crystal	space group	theory	result
rubidium yttrium plutonium oxide Rb₃Y₃PuO₈	No. 166	DFT-r2SCAN	unsigned on-site spin magnetic moment (Pu, w/ SOC) 3.36 μB; net spin magnetisation including spin-orbit coupling 3.83 μB per formula unit
palladium iridium fluoride PdIrF₆	No. 148	r2SCAN shifted to the HSE06 gap	index of refraction at 589 nm for light polarized perpendicular to the c-axis 2.37; c-axis refractive index at 589 nm 2.55
calcium manganese nitride Ca₄MnN₄	No. 2	DFT-r2SCAN	Weiss temperature θW -23 K
MnAmTeO6	C2/c	r2SCAN+U shifted to the HSE06 gap	n(0) 2.13; high-frequency dielectric constant ε∞ 4.53; refractive index at 589 nm 2.34; birefringence Δn at long wavelengths 0.141; refractive-index anisotropy at 589 nm 0.194; direct absorption onset at α = 1 μm⁻¹ 2.52 eV
GeSi2P4	P-42m	DFT-r2SCAN	shear modulus of elasticity 55.8 GPa; Young modulus 133 GPa; Poisson's ratio σ 0.20; crystallographic density Dx 3.11 g/cm^3; bulk modulus 73.0 GPa; elastic anisotropy index Aᵁ 0.38
BaIn2Sn6	Immm	DFT-r2SCAN	plasma frequency 4.33 eV; rms Fermi velocity ⟨v_F²⟩^(1/2) 7.36 ×10⁵ m/s; ρ0λ product 20.9 ×10⁻¹⁶ Ω m²; lowest plasma frequency ωp 3.14 eV; maximum Drude plasma frequency 5.48 eV; figure of merit ρλ along the optimal transport axis 14.0 ×10⁻¹⁶ Ω m²
lanthanum bismuth antimonide La₂BiSb	No. 166	r2SCAN+rVV10	La 5d orbital occupancy per atom 1.9; La 4f orbital occupancy per atom 0.2; centre of gravity of the occupied La 4f states with respect to the Fermi energy -1.15 eV; Bi 6s orbital occupancy per atom 1.6; centre of gravity of the occupied Bi 6s states with respect to the Fermi energy -10.14 eV; Bi 6p orbital occupancy per atom 3.7
Mn-Rh-Ir compound MnRhIr₆	No. 123	DFT-r2SCAN	average Bader volume per Mn atom 9.0 Å³; average Bader volume per Rh atom 12.6 Å³; average Bader volume per Ir atom 15.1 Å³